{"formula": "Ga-Zn-O in the amorphous phase (Ga:Zn at. ratio 1:2)", "case": "Ga atom (bonded to 4 O; 3.44 Å from the defect) at interstitial H (charge -1; as H on metal; nearest metals Zn at 1.6 Å, Zn at 1.7 Å, Zn at 2.9 Å, Ga at 3.0 Å and Zn at 3.2 Å)", "xc": "HSE06 on r2SCAN geometries", "remark": "such values missed their lab check; a learned potential made the glass; usually not the lowest form at this charge", "gallium-71 quadrupolar coupling C_Q [MHz]": 16.5}
{"formula": "amorphous In-Ga-Zn oxide (In:Ga:Zn = 5:1:6)", "case": "O atom (neighbours In at 2.07 Å (which has 5 O), In at 2.07 Å (5 O), In at 2.12 Å (5 O); 2.74 Å from the defect) at an O vacancy (charge +2; the missing O was bonded to 1 In, 1 Ga and 1 Zn; nearest metals Zn at 2.4 Å, Ga at 2.7 Å, In at 2.8 Å, Zn at 3.2 Å and Zn at 3.3 Å), 1 eV broadening, energy scale calibrated to ZnO's measured peak", "xc": "r2SCAN with a full core hole", "remark": "such values missed their lab check; a learned potential made the glass", "O K-edge absorption onset at a cross section of 0.25 Mb [eV]": 531.23, "centroid energy of the O K-edge absorption spectrum between 528 and 548 eV [eV]": 538.25, "O K-edge XAS peak position (1st of 3 peaks) [eV]": 533.0, "O K-edge absorption peak energy (2nd of 3 peaks) [eV]": 538.1, "oxygen K-edge NEXAFS peak position (3rd peak out of 3) [eV]": 542.9}
{"formula": "fluorinated alpha-Al2O3(0001), 10.2 F/nm²", "case": "reaction Al(hfac)2* + F* + Hhfac(g) → Al(hfac)3* + HF(g) at a top Al atom (originally bonded to 3 F and 3 O), in a rebuilt form of the surface, 1.37 nm² cell", "xc": "HSE06-D3(BJ)//r2SCAN+rVV10", "remark": "not checked against measurements; a state may be metastable; crowded by its periodic images; the starting site has a lower form; the surface has many rebuilt forms, and lower ones may exist", "reaction energy of the ligand's uptake [eV]": 0.85}
{"formula": "transition state of the gas-phase protolysis MoCp(CO)2(NO) + N2H4 → Mo(NH2NH)(CO)2(NO) + CpH", "case": "singlet path", "xc": "ωB97X-D3(BJ)", "interatomic distance R(H-C) of the incipient bond [Å]": 1.33, "Mayer bond order of the forming H-C bond": 0.57}
{"formula": "the gas-phase ion-pair formation e⁻ + CrOF4 → CrOF3⁺ + F⁻ + e⁻", "xc": "PBE0-D3(BJ)//ωB97X-D3(BJ)", "remark": "not checked against measurements", "thermochemical onset at 0 K [eV]": 9.68}
{"formula": "monoclinic HfO2", "sg": "P21/c", "case": "Lu on Hf's site next to Si on Hf's site, charge -1, C1 symmetry, local vibrational mode: the 2nd highest of 2, mainly a stretch of O-Si", "xc": "DFT (r2SCAN)", "remark": "its lab check passed, but had no case like this; may lie within the host's longitudinal optical band", "harmonic wavenumber [1/cm]": 862, "ω_harm (defect ²⁸Si → ³⁰Si) [1/cm]": 856, "harmonic vibrational frequency with ¹⁸O substituted for ¹⁶O at an O site 1.66 Å from the defect Si atom [1/cm]": 839}
{"formula": "[MnF3(H2O)3]- in aqueous media", "case": "distorted octahedral, sextet", "xc": "B3LYP-D4/C-PCM with no outer waters", "internuclear distance of the Mn–F bond [Å]": 2.045, "Mn–OH₂ distance [Å]": 2.390}
{"formula": "aqueous cleavage of the Si-O bond of Si(OH)-O at a bridgehead of the cage Si(OSiH2O)3SiH (a cluster model of SiO2) by acid hydrolysis with H3O⁺", "case": "3 further explicit waters, etchant at 1 mol/L, associative path", "xc": "ωB97M-V/SMD//B3LYP-D4", "remark": "this method missed its lab check; probably too high, as the hydronium must stay beside the bond", "ΔG(separated reactants → product complex) at 25 °C [kJ/mol]": 47.8}